First-principles data

compound  symmetry  system  functional  theoretical band gap [eV]
CSi3  Pmn21  -  HSE06  0.00
In2Al2PSb2As  C2  on the lattice of Ga2Al2PSb2As  vdW-DF-cx  1.08